{"compound": "Cs₃MnF₇", "space_group": "P4/mbm, no. 127", "method": "r2SCAN+U", "energy above hull [meV/atom]": 0.0, "density [g/cm³]": 4.49}
{"compound": "HfZn₂Ge₂", "space_group": "Cmcm, no. 63", "method": "DFT-r2SCAN", "electrons per atom (filled shells, Ge 4p)": 3.0, "band centre from the Fermi level (filled shells, Ge 4p) [eV]": -3.93}
{"compound": "Ti₄Mo₂Al₃", "space_group": "C2/m, no. 12", "method": "DFT-r2SCAN", "states at the Fermi level [per eV per atom]": 0.82}
{"compound": "InAsS₃", "space_group": "Pnma, no. 62", "method": "r2SCAN+rVV10", "mean Bader basin volume (In) [Å³]": 14.8, "mean Bader basin volume (As) [Å³]": 20.0, "mean Bader basin volume (S) [Å³]": 26.9}
{"compound": "SrGdCuSe₂S", "space_group": "Cmcm, no. 63", "method": "DFT-r2SCAN", "volume [Å³/atom]": 24}
{"compound": "CsVMoF₆", "space_group": "Imma, no. 74", "method": "r2SCAN+U", "hole mass (along a) [m_e]": 2.1}
{"compound": "MgV₃O₈", "space_group": "Cm, no. 8", "method": "r2SCAN+U", "effective density of valence states at 300 K [per cm³]": 6.9e+20, "distance to the next valence band of its spin [eV]": 1.00, "distance to the valence top of the other spin [eV]": 1.05}
{"compound": "BrF5", "space_group": "Cmc21", "method": "r2SCAN+rVV10", "distance to the next valence band [eV]": 0.54}
{"compound": "VMnAs2", "space_group": "P-3m1", "method": "DFT-r2SCAN", "volume [Å³/atom]": 17}
{"compound": "YbGa₂Al₂", "space_group": "I4/mmm, no. 139", "method": "DFT-r2SCAN", "shear modulus [GPa]": 41.6, "Young's modulus [GPa]": 104, "Poisson ratio": 0.25, "density [g/cm³]": 6.39, "hydrostatic bulk modulus [GPa]": 69.9, "universal anisotropy index": 0.07}
{"compound": "HoBi2O4Br", "space_group": "P4/mmm", "method": "DFT-r2SCAN", "electron mass (in the ab plane) [m_e]": 0.22, "electron mass (along c) [m_e]": 0.47}
{"compound": "NaZn(OH)3·3H2O", "space_group": "P-1", "method": "r2SCAN+rVV10", "bulk over shear modulus": 2.73, "longitudinal sound speed [km/s]": 4.53, "transverse sound speed [km/s]": 2.24, "mean sound speed [km/s]": 2.52, "Debye temperature [K]": 370, "minimum lattice thermal conductivity [W/(m K)]": 1.2}
{"compound": "Heusler Co₂TaGa", "method": "DFT-r2SCAN", "magnetic moment [μB/atom]": 0.5}
{"compound": "BaLaCoO₄", "space_group": "Cm, no. 8", "method": "r2SCAN+U", "states at the Fermi level [per eV per atom]": 0.12}
{"compound": "Dy₄Ni₁₃C₄", "space_group": "Cmmm, no. 65", "method": "DFT-r2SCAN", "mean Bader charge (Dy) [e]": 1.60, "mean Bader charge (Ni) [e]": -0.19, "mean Bader charge (C) [e]": -0.98}
{"compound": "C₆H₄N₂S₄", "space_group": "P2₁/c, no. 14", "method": "r2SCAN+rVV10", "electron density of states mass [m_e]": 3.2, "effective density of conduction states at 300 K [per cm³]": 1.5e+20, "distance to the next conduction band [eV]": 0.00, "hole mass [m_e]": 4.0, "hole density of states mass [m_e]": 7.5, "effective density of valence states at 300 K [per cm³]": 5.2e+20}
{"compound": "TaWTe₄", "space_group": "Pmn2₁, no. 31", "method": "r2SCAN+rVV10", "colour CIELAB (L*)": 66, "colour CIELAB (a*)": 2, "colour CIELAB (b*)": -2, "colour CIELAB (C*)": 3}
{"compound": "NaPuSiS₄", "space_group": "P1̄, no. 2", "method": "DFT-r2SCAN", "magnetisation [T]": 0.35}
{"compound": "Ag6Se2S", "space_group": "P42/mnm", "method": "DFT-r2SCAN", "formation energy [eV/atom]": 0.0}
{"compound": "Cs₂PaPu₂Se₆", "space_group": "C2/m, no. 12", "method": "r2SCAN+rVV10", "electron density of states mass [m_e]": 11, "effective density of conduction states at 300 K [per cm³]": 9.1e+20, "distance to the next conduction band of its spin [eV]": 0.00, "hole density of states mass [m_e]": 14, "effective density of valence states at 300 K [per cm³]": 1.3e+21, "distance to the next valence band of its spin [eV]": 0.66}
{"compound": "KCaHgCl₅", "space_group": "C2/c, no. 15", "method": "r2SCAN+rVV10", "volume [Å³/atom]": 30}
{"compound": "ErNi₃Al₉", "space_group": "R32, no. 155", "method": "DFT-r2SCAN", "elastic constant (C11) [GPa]": 234, "elastic constant (C12) [GPa]": 67.0, "elastic constant (C13) [GPa]": 47.9, "elastic constant (C33) [GPa]": 245, "elastic constant (C44) [GPa]": 84.3, "elastic constant (C14) [GPa]": 0.2}
{"compound": "IrPt", "space_group": "R3̄m, no. 166", "method": "DFT-r2SCAN", "interband ε2 (3 eV)": 14, "interband ε2 (5 eV)": 5.1}
{"compound": "LaRu₄Ge₆", "space_group": "I4̄2m, no. 121", "method": "DFT-r2SCAN", "states at the Fermi level per eV per atom of its element (La 5d)": 0.37, "states at the Fermi level per eV per atom of its element (La 4f)": 0.11, "states at the Fermi level per eV per atom of its element (Ru 4d)": 0.63, "states at the Fermi level per eV per atom of its element (Ge 4s)": 0.024, "states at the Fermi level per eV per atom of its element (Ge 4p)": 0.29}